First-principles data

We ran r2SCAN with HSE06 band edges on an arsenic-on-sulfur antisite defect in ZnAlAsS (space group No. 160) (remark: further charges may be stable) and found that its unpaired electron number in the q = 0 state is 1 and its unpaired electron number in the q = -1 state is 0.00.
We ran r2SCAN+rVV10 with HSE06 band edges on an oxygen substitutional on tellurium in NiAs-type magnesium telluride (space group No. 194) and found that its unpaired electron number in the q = +1 state is 1 and its unpaired electron number in the q = 0 state is 0.00.
We ran r2SCAN with HSE06 band edges on Ni on Ba's site in tetragonal BaTiO3 (space group P4mm) (remark: further charges may be stable; By its imaginary polar vibration the perfect crystal would distort at 0 K, and these numbers are for the undistorted form) and found that its unpaired electron number in the q = +2 state is 2, its unpaired electron number in the q = +1 state is 1 and its unpaired electron number in the q = -1 state is 1.
When an aluminum substitutional on silicon in stetindite (cerium(IV) silicate) is calculated with r2SCAN with HSE06 band edges, the unpaired electron number in the q = +1 state is 0.00, the unpaired electron number in the q = 0 state is 1 and the unpaired electron number in the q = -1 state is 0.00.
We ran r2SCAN with HSE06 band edges on a cadmium-on-aluminum antisite defect in AgCd2AlO4 (space group No. 121) and found that its unpaired electron number in the q = 0 state is 1 and its unpaired electron number in the q = -1 state is 0.00.
We ran r2SCAN with HSE06 band edges on S on As's site in MgAs4 (space group P41212) (site 8b at 0.02 0.9 0.13) and found that its unpaired electron number in the q = +1 state is 0.00, its unpaired electron number in the q = 0 state is 1 and its unpaired electron number in the q = -1 state is 0.00.
We ran r2SCAN with HSE06 band edges on an indium vacancy in AgInS2 (AIS) (space group No. 33) (remark: further charges may be stable) and found that its unpaired electron number in the q = +3 state is 0.00, its unpaired electron number in the q = +2 state is 1, its unpaired electron number in the q = +1 state is 0.00, its unpaired electron number in the q = 0 state is 1, its unpaired electron number in the q = -1 state is 0.00 and its unpaired electron number in the q = -2 state is 1.
When interstitial hydrogen in BaB2Se4 (space group No. 66) is calculated with r2SCAN+rVV10 with HSE06 band edges, the unpaired electron number in the q = +1 state is 0.00, the unpaired electron number in the q = 0 state is 1 and the unpaired electron number in the q = -1 state is 0.00.
When a gallium substitutional on germanium in BaAl2Ge2O8 feldspar (8f site at (0.14, 0.07, 0.89)) is calculated with r2SCAN with HSE06 band edges, the unpaired electron number in the q = +1 state is 0.00, the unpaired electron number in the q = 0 state is 1 and the unpaired electron number in the q = -1 state is 0.00.
When a chlorine substitutional on oxygen in O3-NaRhO2 is calculated with r2SCAN with HSE06 band edges (remark: further charges may be stable), the unpaired electron number in the q = +1 state is 0.00 and the unpaired electron number in the q = 0 state is 1.
We ran r2SCAN with HSE06 band edges on a silicon-on-nitrogen antisite defect in alpha-silicon nitride (on the 2a site, fractional coordinates 0, 0, 0.29) (remark: further charges may be stable) and found that its unpaired electron number in the q = +1 state is 0.00, its unpaired electron number in the q = 0 state is 1 and its unpaired electron number in the q = -1 state is 0.00.
We ran r2SCAN with HSE06 band edges on Ir on Si's site in diamond cubic Si (space group Fd-3m) and found that its unpaired electron number in the q = +1 state is 0.00, its unpaired electron number in the q = 0 state is 1 and its unpaired electron number in the q = -1 state is 0.00.